First-principles data

formula, space group, case, method, remark, result
Pt2 Si1, I4/mmm, "randomly located silicon vacancy defects (V_Si), 6.1 per 100 lattice sites, or 18% of the Si sites", LDA on PBEsol geometries, "even the perfect host changes shape in PBEsol, so it may not keep this structure", "electronic density of states at the Fermi energy, N(EF) 0.28 states/(eV atom)"
"Ta(NtBu)(NEt2)3 adsorbed on hydroxylated bixbyite Y2O3(111), with 3.1 bridging OH per nm²", -, "coverage 0.52 per nm², intact", r²SCAN+rVV10, not checked against measurements, adsorption energy E_ads (negative = exothermic) -1.49 eV
RhCl(PF3)2* → Rh(PF3)2* + Cl* on Rh(211), -, -, RPBE//rev-vdW-DF2, a bond is so stretched that an adsorbate may be little more than its pieces; it probably has a faster way to split, "ETS − EIS, with the adsorbed reactant as initial state 0.03 eV"
crystalline MgCl2, R-3m, etch reaction MgCl2(s) + CH3CN(g) → MgCl2(CH3CN)(g), rev-vdW-DF2//r²SCAN+rVV10, only r2SCAN+rVV10 has a lab check's verdict, overall ΔE per removed atom 1.38 eV
"Ir(111), with a quarter layer of O in fcc hollows (2×2)", -, "reaction RuCp2 → C10H9Ru* + H* (dissociative adsorption), 1.02 nm² cell", rev-vdW-DF2//r²SCAN+rVV10, r2SCAN+rVV10 missed its lab check on barriers; a higher saddle may lie on the way; the saddle covers only a later part of the step, barrier height with respect to the start of the path 0.01 eV; energy of the transition state above the separated reactants -0.98 eV; ΔE‡_rev 0.05 eV; overall energy barrier (largest rise from any state to a later one) 0.01 eV
InGaZnO4, P2/m, "Mn on Ga's site, Ga and Zn ordered in rows, charge 0, spin 2, about Cs symmetry, nucleus: O with 1 Ga at 1.87 Å, 1 Mn at 1.97 Å and 1 Zn at 1.98 Å, 1.97 Å from the atom with the most spin, mean of 2 alike", r²SCAN on HSE06 geometries, in a test radical the isotropic part was over 25% off the all-electron value, "isotropic part of the ¹⁷O hyperfine tensor -9.62 MHz; axial component of the ¹⁷O hyperfine tensor, (A∥ − A_iso)/2 -0.55 MHz"
"InP:Cd (F-43m, N_Cd = 6.1×10²⁰ cm⁻³, 3.12% of In sites)", -, "periodic array of neutral dopants, at the undoped r2SCAN+rVV10 lattice, no spin-orbit coupling", TASK on r²SCAN geometries, not checked against measurements, "rms hole–impurity matrix element times supercell volume at momentum transfer 0.53 Å⁻¹, 0.23 eV from the band edge 58 eV Å³"
non-crystalline Al2O3 with 7.2 surface OH groups per square nanometer, -, "tricarbonyl(cycloheptatriene)molybdenum adsorbed on a full inhibitor layer of acetylacetone (enol) (bound by Hacac + OH* → C5H7O2* + H2O; 3.6 per nm²), less one molecule per cell,, 1.11 nm² cell, gas at 10 Pa", transition-state theory on rev-vdW-DF2//r²SCAN+rVV10, not checked against measurements; one patch of a glass that a learned potential made; the slab has a lower form; with estimated vibrations, "log₁₀ of the equilibrium fractional surface coverage of the undissociated molecule at 250 °C, reactions excluded -8.9"
ferroelectric orthorhombic HfO2, -, "point defect Zr_Hf, in its lowest form at each charge", HSE06, the supercell may bias an open shell's anisotropy; not checked against measurements, "ΔEf (q = -1, EF = E_VBM) at a hydrostatic volume change ΔV/V0 = -1.5% 73 meV; ΔEf (q = -1, EF = E_VBM) at a hydrostatic volume change ΔV/V0 = +1.5% -63 meV; strain-induced shift in formation energy under -2% in-plane biaxial strain on (001), q = -1, EF = E_VBM 93 meV; strain-induced shift in formation energy under +2% in-plane biaxial strain on (001), q = -1, EF = E_VBM -96 meV; ΔEf (q = -1, EF = E_VBM) at -1% strain under uniaxial stress along [100] -14 meV; ΔEf (q = -1, EF = E_VBM) at +1% strain under uniaxial stress along [100] 14 meV"
the gas-phase reaction SEt2 → SHEt + C2H4, -, -, r²SCAN-D4//PBE0-D3(BJ), not checked against measurements, single-step enthalpy barrier at 298 K 250.2 kJ mol⁻¹
pristine wurtzite ZnO(10-10), -, "C atom (in C9H24HfN3; bonded to 2 H, N and C; one of 3 alike) of the adsorbed product of the step Hf(NEtMe)4 → Hf(NEtMe)3* + NEtMe*, coverage 0.75 per nm²", r²SCAN on r²SCAN+rVV10 geometries, the product may have lower forms, "ground-state Bader charge of C 0.34 e; C Bader charge (core-hole state, incl. hole charge) -0.78 e; increase in the adsorbate's Bader electron population with the core hole (an overestimate of the charge transfer) 0.19; range (max − min) of C 1s shifts over like atoms in the initial-state approximation 0.17 eV"
extra ruthenium atom in sp² amorphous BN, -, "charge -1, mean over cells' lowest sites", r2SCAN, the glass is a bond-switching model, QTAIM charge of Ru 0.27 e; net spin magnetization 1 Bohr magnetons
amorphous In-Ga-Zn-O (In:Ga:Zn = 5:1:3), -, "Ga atom (bonded to 4 O; 3.47 Å from the defect) at interstitial H (charge +1; as a hydroxyl; nearest metals Ga at 2.4 Å, Zn at 2.5 Å, Zn at 2.6 Å, Zn at 3.1 Å and Ga at 3.2 Å)", r2SCAN, "not checked against measurements; a learned potential made the glass; includes a lasting rearrangement of the glass; without the cell's charged background, about 0.2 eV higher per unit of positive charge; with the core hole its sign may differ", initial-state ΔBE(Ga 1s) vs. the Ga mean in the defect-free film -0.22 eV; defect-induced initial-state shift in the Ga 1s binding energy of the same atom -0.10 eV
cubic diamond (C), -, "point defect H_i, net spin 0 μB at charge +1 and 1 μB at charge 0", HISS, -, configuration coordinate displacement ΔQ for the +1/0 transition 1.01 amu^½ Å; peak atomic displacement for the +1/0 charge-state pair 0.54 Å
gas-phase reaction MoO(OiPr)4 → MoO(OH)(OiPr)3 + propene, -, -, ωB97M(2)//PBE0-D3(BJ), not checked against measurements, "reaction enthalpy change, ΔH_rxn (298 K) 77.6 kJ mol⁻¹"
oxidation of the Ge–H bond in the Ge cluster model GeH(GeH3)2-H by peracetic acid in aqueous solution, -, "3 further explicit waters, etchant at 1 mol/L, one-step oxidation", LC-ωPBE-D3(BJ)/SMD//B3LYP-D4, "this method missed its lab check; the change with temperature is unreliable; B3LYP-D4 and ωB97M-V disagree, so the saddle may be misplaced; ωB97M-V's barriers for Ge and SiGe are far above those from measured etch rates", log10 of the Eyring rate constant per bond (s⁻¹) at 80 °C and 1 M etchant -9.7
the gas-phase dissociation GeHFCl2⁻ → GeFCl2 + H⁻, -, -, ωB97M-V//ωB97X-D3(BJ), not checked against measurements, dissociation energy (T = 0 K) 3.91 eV
wurtzite AlN with Si on 6.25% of the cation sites and compensating vacancies on 2.08% of the cation sites, -, "stress-free, one quasi-random Al44Si3N48 cell", r²SCAN+rVV10, -, effective CN of Al 4.0; mean interatomic distance from Al to its bonded neighbors 1.885 Å; effective CN of Si 3.9; mean interatomic distance from Si to its bonded neighbors 1.764 Å; effective CN of N 3.9; mean interatomic distance from N to its bonded neighbors 1.875 Å
amorphous Al2O3 on amorphous InGaZnO4, -, Al atom (bonded to 6 O at 1.88 to 2.20 Å; 0.6 Å into the amorphous Al2O3 from the interface) in a stack, HSE06 ΔSCF, atoms' shifts narrowly missed their lab check; one small model of the interface; the frozen core made Al's shifts 12% off in test molecules, Al 2p binding energy shift relative to the average inside the amorphous Al2O3 0.49 eV
amorphous In-Ga-Zn-O (In:Ga:Zn = 3:1:2), -, "O atom (bonded to 3 In and 1 Ga; 3.84 Å from the defect) at interstitial H (charge -1; as a hydroxyl; nearest metals Zn at 2.2 Å, In at 2.4 Å, In at 2.6 Å, In at 2.7 Å and Ga at 3.0 Å)", r2SCAN, "such values missed their lab check; a learned potential made the glass; metals trap two of the electrons, and in HSE06 such forms are almost never as stable as charge +1", ¹⁷O C_Q -4.22 MHz; quadrupolar asymmetry parameter ηQ 0.39
the gas-phase dissociative electron attachment e⁻ + IrHCl → IrCl + H⁻, -, -, r²SCAN-D4//ωB97X-D3(BJ), not checked against measurements, thermochemical threshold at 0 K 2.22 eV
"Si-N bond breaking by acid hydrolysis (H3O⁺ in water, Si3N4 cluster model Si(NH2)2(OH)-NH2)", -, "3 further explicit waters, etchant at 1 mol/L, associative path", r²SCAN-D4/SMD//B3LYP-D4, this method missed its lab check; the change with temperature is unreliable; ωB97M-V's Si-N barriers are far below those from measured etch rates, log10 of the Eyring rate constant per bond (s⁻¹) at 80 °C and 1 M etchant 8.0; log10 of the Eyring rate constant per bond (s⁻¹) at 160 °C and 1 M etchant 9.1
regular Al-O bond near the interface of Al2O3 on GaN(0001), -, "1.6 Å into the amorphous Al2O3 from interface 1, the Ga face, (0001), of GaN against Al2O3, total charge 0, reaction: among the atoms of Al-O + HF, a step that breaks O-Al, Al-O and O-Al and forms Ga-O, O-Al, O-Al, O-Al, Al-O and Al-F", r²SCAN + transition-state theory with a kT/h prefactor, one path at one site in one model; a more direct path may be much lower; not checked against measurements, log10 of the forward rate per second (at 125 °C) 0.6; log10 of the forward rate per second (at 400 °C) 5.9; log10 of the reverse rate per second (at 125 °C) -2.0; log10 of the reverse rate per second (at 400 °C) 4.3
NH2/NH-terminated β-Si3N4(0001) with 6.0 NH2 nm⁻² and 6.0 NH nm⁻², -, "Cl atom (bonded to Ta) of intact adsorbed TaCl5, coverage 0.67 per nm²", r²SCAN on r²SCAN+rVV10 geometries, a bond of the surface opens, "ground-state Bader charge of Cl -0.57 e; Cl Bader charge (core-hole state, incl. hole charge) 0.07 e; increase in the adsorbate's Bader electron population with the core hole (an overestimate of the charge transfer) 0.26"